DFT results

crystal	space group	case	functional	remark	result	observed
HfNb3Si4	Pm	+1.2% uniaxial strain along [100]	GGA-PBE	-	volume 16 Å³ per atom	-
zirconium(IV) telluride	P-3m1	+0.5% biaxial strain in the (0001) plane	DFT-LDA	-	density of states within about 0.2 eV of the Fermi energy 0.338 states/eV per atom; mean Fermi speed 5.324 10⁵ m/s; strain energy per atom 0.394 meV atom⁻¹; average in-plane stress (tensile positive) 0.455 GPa	-
Ag5CuSn2	Pmm2	+1.5% uniaxial strain along [100], other dimensions held	GGA-PBE	-	calculated band gap 0.0 eV	-
CdTi2SnO6	R3	+5.4% shear strain between [0001] and [11-20]	HSE06 hybrid DFT	-	calculated Eg^dir 2.811 eV	-
CoNiSi2	Pmm2	-1.5% uniaxial strain along [001]	TPSS	-	density of states within about 0.2 eV of the Fermi energy 0.316 states/eV per atom; mean Fermi speed 4.470 10⁵ m/s; spin polarisation near the Fermi level -23.36 %; largest on-site spin moment 0.379 μ_B; strain energy per atom 2.991 meV atom⁻¹; uniaxial stress (tension positive) -5.762 GPa	-
antifluorite dilithium telluride	Fm-3m	+1.5% uniaxial strain along [001]	PBE0@PBE	-	calculated Eg^dir 4.510 eV	-
PdNiIn3	P3m1	-0.75% uniaxial strain along [0001]	GGA-PBEsol	-	density of states within about 0.2 eV of the Fermi energy 0.310 states/eV per atom; uniaxial stress (tension positive) -1.340 GPa	-
TlInP2	R3m	-	PBE+D4	-	softest optical mode frequency at q = 0 (negative if unstable) 40.67 cm-1	-
B1 potassium bromide	-	-	GGA-PBEsol	-	calculated Eg^dir 4.327 eV	band gap = 7.3 eV (300 K)
Zr2SiN4	I-42d	-	PET-OMAD-S+D3(BJ) (machine-learned potential)	without LO-TO splitting	ω_max(Γ) 850 cm-1	-
rock-salt zinc monoxide	-	-0.8% biaxial strain in the (001) plane	HSE06@PBE	-	calculated band gap 2.7 eV	unstrained ZnO (hexagonal, P63mc): band gap = 3.3 eV
BaSrZrSnO6	F-43m	-	r2SCAN meta-GGA	-	effective mass of electrons 0.46 m_e	-
YPb2TaO6	Amm2	+4.5% uniaxial strain along [010], other dimensions held	PET-OMAD-S (machine-learned potential)	-	strain energy per atom 12.97 meV atom⁻¹; uniaxial stress (tension positive) 5.738 GPa	-
Sc2InGa3N6	Pm	+2% biaxial strain in the (001) plane	PET-OMAD-S (machine-learned potential)	-	strain energy per atom 11.29 meV atom⁻¹; average in-plane stress (tensile positive) 8.265 GPa	-
ordered Ge0.5Si0.5O2	C2	+0.75% biaxial strain in the (001) plane	DFT-LDA	doubtful	hole effective mass (harmonic mean over directions) 4.553 m_e	-
ordered Cd0.5Zn0.5Se	P3m1	-	PBE+D3(BJ)	-	volume 26 Å³ per atom	-